When the reaction O-H* + MoOF4 → O-MoF4(OH)* on amorphous SiO2 with 4.1 OH/nm² (supercell area 1.45 nm², p_gas = 10 Pa) is calculated with transition-state theory on HSE06-D3(BJ)//r²SCAN+rVV10 (remark: r2SCAN+rVV10 missed its lab check on sticking probabilities; one patch of a glass that a learned potential made; the product can fall back, so it assumes a further step that takes 1 s; the slab has a lower form; with estimated vibrations), the base-10 logarithm of the per-site net rate in s⁻¹ at 150 °C, assuming no competing reactions is -11.3, the base-10 logarithm of the per-site net rate in s⁻¹ at 250 °C, assuming no competing reactions is -11.8, the base-10 logarithm of the per-site net rate in s⁻¹ at 350 °C, assuming no competing reactions is -12.2 and the base-10 logarithm of the per-site net rate in s⁻¹ at 450 °C, assuming no competing reactions is -12.4.
When an O atom (bonded to 2 In and 1 Ga; 3.83 Å from the defect) at interstitial H (charge -1; as H on metal; nearest metals Zn at 1.7 Å, Ga at 1.7 Å, Ga at 3.1 Å, In at 3.4 Å and In at 3.4 Å) in amorphous InGaZnO4 is calculated with r2SCAN (remark: such values missed their lab check; a learned potential made the glass; usually not the lowest form at this charge; includes a lasting rearrangement of the glass), the ¹⁷O quadrupolar coupling constant C_Q is 5.19 MHz and the asymmetry parameter of the nuclear quadrupole interaction is 0.30.